Computed values

1. I4/mmm SrO2(001) on I4/mmm Sr2TiO4(001): r2SCAN+rVV10 work of interfacial separation 0.52 J/m², shortest interatomic distance across the interface 2.57 Å, interface dipole potential 0.33 eV
2. HfGeTe4(010) (Cmc21)/silicon diselenide (110) (Ibam) junction: r2SCAN+rVV10 work of interfacial separation 0.16 J/m², shortest interatomic distance across the interface 3.49 Å, interface dipole potential 0.18 eV
3. AlInN2(010) (Pmc21) [wurtzite (10-10)]/lanthanum borate (101) (Pnma) junction: r2SCAN+rVV10 work of interfacial separation 1.22 J/m², shortest interatomic distance across the interface 2.22 Å, interface dipole potential 0.72 eV
4. molybdenum ditelluride (001) (P21/m)/thulium(0001) (P63/mmc) junction: r2SCAN+rVV10 work of interfacial separation 2.32 J/m², shortest interatomic distance across the interface 2.95 Å, work function difference (MoTe2 minus Tm) 1.41 eV
5. RbLuO2(0001) (R-3m)/boron nitride (0001) (P63/mmc) junction: r2SCAN+rVV10 work of interfacial separation 0.20 J/m², shortest interatomic distance across the interface 3.54 Å, interface dipole potential -0.06 eV
6. nickel germanide (210) with a tungsten(110) overlayer: r2SCAN+rVV10 work of separation (WoS) 3.73 J/m², work of adhesion (capped at twice the metal surface energy) 3.73 J/m², wetting angle 93 degrees, interfacial separation 1.92 Å
7. FeCo(110) (Pm-3m)/LaMg(110) (Pm-3m) junction: r2SCAN+rVV10 work of interfacial separation 2.99 J/m², shortest interatomic distance across the interface 2.61 Å, work function difference (FeCo minus LaMg) 1.66 eV
8. Im-3m Mo(110) on Ama2 Sr2GeSe4(100): r2SCAN+rVV10 (remark: this method failed a lab check: work of separation) work of interfacial separation 1.80 J/m²
9. SrZnF4(001) (I41/a)/TiP2S6(100) (Fdd2) junction: r2SCAN+rVV10 work of interfacial separation 0.15 J/m², shortest interatomic distance across the interface 2.85 Å, interface dipole potential 0.27 eV
10. Sr2ZnN2(001) (I4/mmm)/SmSI(0001) (R-3m) junction: r2SCAN+rVV10 work of interfacial separation 0.40 J/m², shortest interatomic distance across the interface 3.38 Å, interface dipole potential -1.99 eV
11. CaZn2As2(0001) (P-3m1)/hafnium oxide (100) (Pca21) junction: r2SCAN+rVV10 work of interfacial separation 0.86 J/m², shortest interatomic distance across the interface 2.02 Å, interface dipole potential 0.40 eV
12. cadmium telluride (110) (F-43m)/zinc tin antimonide (110) (I-42d) junction: r2SCAN+rVV10 work of separation (WoS) 0.96 J/m², shortest interatomic distance across the interface 2.65 Å, interface dipole energy -0.02 eV
13. Cmcm ZrTe5(010) on Fm-3m Ag(111): r2SCAN+rVV10 work of interfacial separation 0.61 J/m², shortest interatomic distance across the interface 2.74 Å, work function difference (ZrTe5 minus Ag) -0.14 eV
14. cobalt distannide (110) (I4/mcm)/Bi2OS2(001) (P4/nmm) junction: r2SCAN+rVV10 (remark: this method failed a lab check: work of separation) work of interfacial separation 0.65 J/m²
15. rhodium(111) (Fm-3m)/magnesium silicide (111) (Fm-3m) junction: r2SCAN+rVV10 (remark: this method failed a lab check: work of separation) work of interfacial separation 2.74 J/m²
16. sodium fluoride (001) with a lead(111) overlayer: r2SCAN+rVV10 (remark: this method failed a lab check: a work of adhesion's change between two substrates) work of separation (WoS) 0.27 J/m², work of adhesion (capped at twice the metal surface energy) 0.27 J/m², wetting angle 115 degrees
17. Pm-3m PdCu3(111) on P-3m1 TiTe2(0001): r2SCAN+rVV10 work of interfacial separation 1.24 J/m², shortest interatomic distance across the interface 2.56 Å, work function difference (PdCu3 minus TiTe2) -0.04 eV
18. barium tritelluride (100) (P-421m)/bismuth telluride (0001) (R-3m) junction: r2SCAN+rVV10 work of interfacial separation 0.28 J/m², shortest interatomic distance across the interface 3.39 Å, interface dipole potential 0.13 eV
19. yttrium fluoride (001) with a copper(111) overlayer: r2SCAN+rVV10 (remark: this method failed a lab check: a work of adhesion's change between two substrates) work of separation (WoS) 0.62 J/m², work of adhesion (capped at twice the metal surface energy) 0.62 J/m², wetting angle 132 degrees
20. tantalum phosphide (101) (I41md)/boron carbide (010) (Cm) junction: r2SCAN+rVV10 (remark: this method failed a lab check: work of separation) work of interfacial separation 3.30 J/m²
21. InGaP2(112) (P-4m2) [zincblende (110)]/Ga2AsP(100) (P-4m2) [zincblende (110)] junction, coincidence cell 3: r2SCAN+rVV10 work of separation (WoS) 1.97 J/m², shortest interatomic distance across the interface 2.34 Å, interface dipole energy -0.08 eV
22. Sr2PdO3(001) (Immm)/molybdenum disulfide (0001) (P63/mmc) junction: r2SCAN+rVV10 work of interfacial separation 0.52 J/m², shortest interatomic distance across the interface 3.20 Å, interface dipole potential -1.71 eV
23. titanium diselenide (0001) (P-3m1)/lead fluoride (111) (Fm-3m) junction: r2SCAN+rVV10 (remark: this method failed a lab check: work of separation) work of interfacial separation 0.28 J/m²
24. two-layer NaB(OH)4: r2SCAN+rVV10 interlayer separation energy 0.553 J/m², interfacial shear stiffness 20.0 GPa/nm, interlayer gap between outermost atomic planes 0.008 Å